With r2SCAN, we obtain for Mo2C in Pbcn an E_f of -0.13 eV per atom. In experiments on Mo2C (Pbcn), the formation enthalpy is -52.3 kJ/mol (orthorhombic, 298 K).
With r²SCAN+rVV10, we obtain for the (210) surface of Hf2CoIn in Fm-3m a WF of 4.13 eV.